First-principles data

GGA-PBEsol gives the (110) surface of intermetallic Fe2PtAl3 (P4/mmm, tetragonal) (8.2 Å film) a work function Φ of 4.9 eV. GGA-PBEsol predicts that the (11-20) surface of intermetallic Ca3Zn2Ga (P-3m1, trigonal) (7.7 Å film) has a mean nearest-neighbour (NN) spacing of 3.058 Å, a film thickness t from the outermost nuclear positions of 5.261 Å and a shortest interatomic distance of 2.998 Å.